First-principles data

## tetragonal PS₄Sm (space group I4₁/acd)
r2SCAN shifted to the HSE06 gap results
ordinary index no at 589 nm (E ⊥ c): 2.44
refractive index for 589 nm light polarised parallel to the c-axis: 2.49

## orthorhombic Cl₅Na₂Sc (space group Cmcm)
r2SCAN+rVV10 shifted to the HSE06 gap results
real part of the refractive index for E ∥ a at 589 nm: 1.64
index of refraction along b at a wavelength of 589 nm: 1.68
refractive index for 589 nm light polarised parallel to the c-axis: 1.69

## monoclinic MnNb₂S₆ (space group C2/m)
r2SCAN+rVV10 shifted to the HSE06 gap results
refractive index n for 589 nm light polarised nearly perpendicular to (010): 2.86
n(589 nm) at 18° from the a axis: 3.31
principal index of refraction at λ = 589 nm with vibration direction 45° from c: 4.20

## monoclinic InSe₂V (space group Cm)
r2SCAN+rVV10 shifted to the HSE06 gap results
principal index of refraction at λ = 589 nm with vibration direction 11° from c: 3.66
index of refraction along b at a wavelength of 589 nm: 3.90
n(589 nm) at 16° from the a axis: 3.83

## Mg2TaVO6 (space group P21/m)
r2SCAN+U shifted to the HSE06 gap results
index of refraction along b at a wavelength of 589 nm: 2.09
n(589 nm) at 24° from the a axis: 2.10
principal index of refraction at λ = 589 nm with vibration direction 25° from c: 2.17

## Ba2VO3(PO4) (space group Cm)
r2SCAN shifted to the HSE06 gap results
n(589 nm) at 24° from the a axis: 1.75
principal index of refraction at λ = 589 nm with vibration direction 34° from c: 1.79
index of refraction along b at a wavelength of 589 nm: 1.80

## monoclinic Cl₄InKNa₂ (space group P2/m)
r2SCAN+rVV10 shifted to the HSE06 gap results
real part of the refractive index for E ∥ a at 589 nm: 1.84
index of refraction along b at a wavelength of 589 nm: 1.85
refractive index at 589 nm normal to the ab plane: 1.85

## brownmillerite Fe₂O₅Sr₂ (space group Pbcm)
r2SCAN+U shifted to the HSE06 gap results
real part of the refractive index for E ∥ a at 589 nm: 2.10
index of refraction along b at a wavelength of 589 nm: 2.10
refractive index for 589 nm light polarised parallel to the c-axis: 2.15